a hydrogen-like model (on r2SCAN+rVV10's band mass) gives C on As's site in Sr3Ga2As4 [C2/c] (remark: a hydrogen-like estimate) a C defect level depth (deepest level) of 0.01 eV and a carbon acceptor ionization energy of 0.01 eV.
r²SCAN predicts that cubic Rb₂MgZnF₆ [Fm-3m, cubic] has a net magnetic moment μ of 0.00 Bohr magnetons per atom.
r2SCAN+rVV10 gives tetragonal K₄HfS₄ [P4₂/nmc, tetragonal] an enthalpy of formation of -1.60 eV/atom.
r²SCAN predicts that Ti2ZnIn [P4/mmm] has an elongation of the equilibrium crystal habit of 1.17, an equilibrium crystal shape (ECS) flatness of 1, an area-weighted mean surface energy from the Wulff construction of 1.557 J m⁻², a formation energy of a 5-nanometer particle of -0.064 eV/atom and a sphericity Ψ of the equilibrium particle shape of 0.92.
r²SCAN gives the (10-1) face of monoclinic Ni₅Ge₃ [C2/c, monoclinic] (no spin) a γ_surf of 1.63 J m⁻².
HSE06 predicts that trigonal Si₃Te₂Se [P-3m1, trigonal] has a calculated bandgap of 0.00 eV.
r²SCAN predicts that hexagonal Y₆MnBi₂ [P-62m, hexagonal] has an incompressibility of 55 GPa.
GGA-PBEsol gives Ti₂InN MAX phase a net magnetic moment μ of 0.00 Bohr magnetons per atom.
r²SCAN gives a neutral C vacancy in Nb2AlC MAX phase [P63/mmc] (C-rich) an E_f of 2.47 eV.
r²SCAN gives HfMoAl [Imma] a shear modulus of elasticity of 83 GPa and a Young's modulus (Y) of 214 GPa.
r²SCAN predicts that the (11-1) face of monoclinic Ag₈Hg₄Ge₃VO₁₆ [Cm, monoclinic] has a γ_surf of 0.42 J m⁻².
r2SCAN+rVV10 predicts that tetragonal Y₄SiS₃ [I4/mmm, tetragonal] has an enthalpy of formation of -2.03 eV/atom.